Calculated properties

Task: estimate the LDA result for MnAu₆Zn in C2/m, monoclinic.
Answer: magnetic moment 0.50 μ_B/atom

Task: estimate the PET-MAD-S 1.6 (machine-learned potential) result for Mg₂ZnSe₂Te in Cmc2₁, orthorhombic.
Answer: E_form -1.14 eV per atom

Task: estimate the r2SCAN result for LiCdBN₂ in I4̄m2, tetragonal (fixed LiMgBN₂ cell).
Answer: CBM effective mass 0.47 mₑ

Q: What does r2SCAN+D3(BJ) give for HfSn₄Se₁₀ in P3̄m1, trigonal (under biaxial strain of +0.75% in the (0001) plane)?
A: The out-of-plane strain normal to (0001) is -0.585 %.

Task: estimate the r2SCAN result for BaBiPS₄ in C2/m, monoclinic.
Answer: volume per atom 26.3 Å³/atom

Q: What does r2SCAN give for PtZn2Sn in P63/mmc?
A: The E_form is -0.22 eV per atom.

Q: What does PBEsol give for TaWMo₄CuIr in Pmm2, orthorhombic (under biaxial strain of +1% in the (010) plane)?
A: The volume per atom is 15.3 Å³/atom.

Q: What does r2SCAN+rVV10 give for Ga₂SeTe₂ in R3̄m, rhombohedral (remark: doubtful: it relaxed to a cell whose proportions differ from the given one's by over 8%)?
A: The electronic DOS in a window of about ±0.2 eV centered on the Fermi energy is 0.399 states/eV per atom, the G_VRH is 12.34 GPa, the polycrystalline Young's modulus (Hill) is 33.11 GPa, the C11 is 67.26 GPa, the C12 is 39.53 GPa and the C13 is 21.71 GPa.

Q: What does rev-vdW-DF2 give for C3Te8 in P-1?
A: The volume per atom is 28.6 Å³/atom.

Q: What does PBEsol give for VB₃ in R3̄m, rhombohedral (uniaxial strain ∥ [11̄00]: +1.6%, transverse dimensions constant)?
A: The electronic DOS in a window of about ±0.2 eV centered on the Fermi energy is 0.171 states/eV per atom, the energy relative to the unstrained structure is 3.366 meV/atom and the uniaxial stress (tension positive) is 8.880 GPa.

Task: estimate the vdW-DF2 result for Nb₆Pd₇ in R3̄m, rhombohedral.
Answer: calculated VBM–CBM gap 0.00 eV

Q: What does MACE-MPA-0 (machine-learned potential) give for RbCuMnTe2 in I-4m2 (remark: without LO-TO splitting)?
A: The highest Γ-point phonon frequency is 178 cm^-1.

Q: What does MS-B86bl give for In₃Al₂B₃P₈ in P222, orthorhombic (under biaxial strain of +2% in the (010) plane)?
A: The harmonic average of the effective mass of holes over crystal directions is 0.276 mₑ, the energy relative to the unstrained structure is 7.276 meV/atom and the average in-plane normal stress (+ tensile, − compressive) is 3.103 GPa.

Q: What does HSE06+BSE give for ordered Si₀.₅Ge₀.₅S₂ in I4̄, tetragonal (under biaxial strain of -2% in the (100) plane)?
A: The exciton binding energy (lowest direct state) is 0.491 eV, the optical gap (lowest bright exciton) is 3.391 eV and the BSE refractive index at 589 nm is 2.518.

Q: What does rMS-RPBEl give for Ag₇AuCd₂Sb in Cm, monoclinic (remark: doubtful: it includes the strain energy of another functional's geometry)?
A: The E_form is -0.05 eV per atom.

Q: What does r2SCAN+D3(BJ) give for C₁₂H₃₂N₂S₉ in C2, monoclinic?
A: The E_form is -0.16 eV per atom.